Computed values

[DFT (r2SCAN)] CdGaAlSiAs₄ in Pc, (110) surface plane: surface energy = 0.58 J/m2
[r2SCAN+rVV10] SnS in P213, (210) surface: surface energy = 0.43 J/m2
[r2SCAN+rVV10] HfGe₄S₆ in P1̄, (21̄0) surface plane: surface energy = 0.27 J/m2
[DFT (r2SCAN)] Zn₄SbTe₂I in I4̄2m, (211) surface plane: surface energy = 0.40 J/m2
[r2SCAN+rVV10] InSn₂Br₅ in I4/mcm, (103) surface plane: surface energy = 0.20 J/m2
[DFT (r2SCAN)] Ba₂C₃ in I4̄3d, (211) surface plane: surface energy = 0.51 J/m2
[DFT (r2SCAN)] AlSb in Pm3̄n, (221) surface plane: surface energy = 0.37 J/m2
[r2SCAN+U] Ba₄Sr₄PbFe₄Hf₂O₁₆Br₆ in P4̄m2, (001) surface plane: surface energy = 0.06 J/m2
[DFT (r2SCAN)] orthorhombic MnCoGe, (101) surface plane: surface energy = 1.44 J/m2
[DFT (r2SCAN)] SrCu₄Zn₂ in P2₁/c, (110) surface plane: surface energy = 0.94 J/m2
[r2SCAN+rVV10] TlPb₂Br₅ in I4/mcm, (102) surface plane: surface energy = 0.28 J/m2
[r2SCAN+rVV10] RuN₃F₂ in C2/m, (605̄) surface plane: surface energy = 0.13 J/m2
[r2SCAN+rVV10] WSbI in P6₃mc, (112̄8) surface plane (remark: perhaps lowered by a distortion): surface energy = 0.33 J/m2
[DFT (r2SCAN)] AgZn3AuO5 in Cm, (20-1) surface (remark: may be polar): surface energy = 0.89 J/m2
[DFT (r2SCAN)] Y3SiSe2 in Immm, (150) surface: surface energy = 0.76 J/m2
[DFT (r2SCAN)] Ni4BeSi in P4mm, (001) surface: surface energy = 2.14 J/m2
[DFT (r2SCAN)] Dy3NiAl3Ge2 in P-62m, (11-20) surface, no spin: surface energy = 1.28 J/m2
[DFT (r2SCAN)] Zr₂RhIrGeTe in Pmm2, (010) surface plane (remark: may be polar): surface energy = 1.68 J/m2
[r2SCAN+rVV10] Ir₂GeTe in Pmc2₁, (100) surface plane: surface energy = 1.13 J/m2
[DFT (r2SCAN)] Co₄Sn₃Sb₆S₃ in R3̄, (112̄0) surface plane, no spin (remark: may be polar): surface energy = 0.92 J/m2
[DFT (r2SCAN)] LaCu2O4 in Cmmm, (102) surface: surface energy = 0.58 J/m2
[r2SCAN+rVV10] Ga₃AsS₃ in R3m, (101̄4) surface plane: surface energy = 0.70 J/m2
[DFT (r2SCAN)] GaSiAs in P212121, (201) surface: surface energy = 0.72 J/m2
[r2SCAN+U] WO₃ in I4₁md, (101) surface plane: surface energy = 0.47 J/m2